Within PET-MAD-S 1.6 (machine-learned potential), TaPt₆Sn [P4/mmm] (same cell size and shape as TaPt₆Ga) is found to have a stiffness matrix element C44 of 98.44 GPa, a polycrystalline Poisson's ratio ν (Hill average) of 0.332, a polycrystalline longitudinal elastic wave velocity vl of 4.230 km/s, an aggregate shear-wave velocity VS of 2.120 km/s and a Debye temperature from elastic constants of 284.9 K.